Calculated properties

Q: What does DFT-LDA give for alpha-BeO?
A: The relative energy E$_{rel}$ (reference: P42/mnm structure) is -24.57 meV/atom.